Computed values

r2SCAN+rVV10 run on Ca2Si (Fm-3m) finished: pressure coefficient dν/dP of the highest optical mode at Γ = 9.30 cm⁻¹ per GPa, Grüneisen parameter γ of the highest Γ-point mode = 1.61, pressure slope dν/dP of the highest-wavenumber Raman band = 5.23 cm⁻¹ per GPa, lowest mode Grüneisen parameter among Γ-point phonons above 50 cm⁻¹ = 1.07, bulk modulus under hydrostatic pressure = 40 GPa, highest zone-centre vibrational wavenumber excluding the longitudinal-optical (LO) shift = 230 1/cm
r2SCAN+rVV10 run on F₈GeHf (C2/c) finished: pressure coefficient dν/dP of the highest optical mode at Γ = -2.92 cm⁻¹ per GPa, Grüneisen parameter γ of the highest Γ-point mode = -0.07, pressure slope dν/dP of the highest-wavenumber Raman band = -2.92 cm⁻¹ per GPa, lowest mode Grüneisen parameter among Γ-point phonons above 50 cm⁻¹ = -1.09, bulk modulus under hydrostatic pressure = 19 GPa, highest zone-centre vibrational wavenumber excluding the longitudinal-optical (LO) shift = 783 1/cm